Calculated properties

perovskite SrTiO₃ with 4 Sr replaced by Na and 4 Ti by Ta in a supercell of 8 formula units, one quasi-random cell, stress-free, space group P1 | DD-PBE0 on r2SCAN+rVV10 geometries (remark: not checked against measurements) | computed VBM–CBM gap: 3.84 eV